Simulation summary

Calculations on ZnTaVO6 (Cm, monoclinic) with DFT (r2SCAN) (remark: doubtful: the cell and its end members may not have kept one structure) yield an energy relative to the composition-weighted average of ZnV2O6 and ZnTa2O6 in their C2/m forms of 11.41 meV per atom.